First-principles data

crystal; space group; method; result
CuCo2La; R-3m; DFT-r2SCAN; "Cu 3d orbital occupancy per atom 9.7; barycentre of the filled part of the Cu 3d band referenced to the Fermi energy -3.23 eV"
TiU3K4N8; C2; DFT-r2SCAN; "K 3p orbital occupancy per atom 6.0; occupied K 3p band center relative to the valence band maximum -15.02 eV; U 6d orbital occupancy per atom 1.8; occupied U 6d band center relative to the valence band maximum -3.62 eV; U 5f orbital occupancy per atom 2.6; occupied U 5f band center relative to the valence band maximum -1.82 eV"
Co2AlGe; P4/mmm; DFT-r2SCAN; "Co 3d orbital occupancy per atom 8.1; barycentre of the filled part of the Co 3d band referenced to the Fermi energy -2.09 eV; Al 3p orbital occupancy per atom 2.3; barycentre of the filled part of the Al 3p band referenced to the Fermi energy -4.60 eV; Ge 4s orbital occupancy per atom 1.3; barycentre of the filled part of the Ge 4s band referenced to the Fermi energy -10.26 eV"
GdCr3B4O12; R32; r²SCAN+U; "B 2p orbital occupancy per atom 1.0; occupied B 2p band center relative to the valence band maximum -5.57 eV; O 2p orbital occupancy per atom 5.0; occupied O 2p band center relative to the valence band maximum -3.92 eV"
Sn2InRh3Y3; Amm2; DFT-r2SCAN; "In 5p orbital occupancy per atom 2.1; barycentre of the filled part of the In 5p band referenced to the Fermi energy -2.46 eV; Sn 5s orbital occupancy per atom 1.3; barycentre of the filled part of the Sn 5s band referenced to the Fermi energy -7.88 eV; Sn 5p orbital occupancy per atom 2.8; barycentre of the filled part of the Sn 5p band referenced to the Fermi energy -2.91 eV"
Zn2Cu3La2; Cmcm; DFT-r2SCAN; "Zn 3d orbital occupancy per atom 9.9; barycentre of the filled part of the Zn 3d band referenced to the Fermi energy -7.37 eV"
La2GaSn8; P4/mmm; DFT-r2SCAN; "La 5d orbital occupancy per atom 2.4; barycentre of the filled part of the La 5d band referenced to the Fermi energy -2.62 eV; La 4f orbital occupancy per atom 0.2; barycentre of the filled part of the La 4f band referenced to the Fermi energy -1.29 eV; Ga 4s orbital occupancy per atom 1.5; barycentre of the filled part of the Ga 4s band referenced to the Fermi energy -5.16 eV"
Ga2Ca3Ge3O12; Ia-3d; DFT-r2SCAN; "Ga 4s orbital occupancy per atom 0.5; occupied Ga 4s band center relative to the valence band maximum -5.75 eV; Ga 4p orbital occupancy per atom 0.8; occupied Ga 4p band center relative to the valence band maximum -3.56 eV; Ge 4s orbital occupancy per atom 0.6; occupied Ge 4s band center relative to the valence band maximum -6.63 eV"
V2PuRbO8; C2/m; r²SCAN+U; "Rb 4p orbital occupancy per atom 6.0; occupied Rb 4p band center relative to the valence band maximum -8.32 eV; Pu 6d orbital occupancy per atom 1.5; occupied Pu 6d band center relative to the valence band maximum -3.33 eV; Pu 5f orbital occupancy per atom 4.6; occupied Pu 5f band center relative to the valence band maximum -1.92 eV"
V3GeN; Cmcm; DFT-r2SCAN; "V 3d orbital occupancy per atom 3.9; barycentre of the filled part of the V 3d band referenced to the Fermi energy -2.38 eV; Ge 4s orbital occupancy per atom 1.4; barycentre of the filled part of the Ge 4s band referenced to the Fermi energy -9.93 eV; Ge 4p orbital occupancy per atom 3.1; barycentre of the filled part of the Ge 4p band referenced to the Fermi energy -3.95 eV"
SnCa2Te4; Pnma; r²SCAN+rVV10; "Sn 5s orbital occupancy per atom 1.4; occupied Sn 5s band center relative to the valence band maximum -7.72 eV; Sn 5p orbital occupancy per atom 2.2; Te 5s orbital occupancy per atom 1.8; occupied Te 5s band center relative to the valence band maximum -10.30 eV; Te 5p orbital occupancy per atom 4.9"
MgNiTiO(PO4)2; Pnma; r²SCAN+U; "O 2p orbital occupancy per atom 5.1; occupied O 2p band center relative to the valence band maximum -3.13 eV"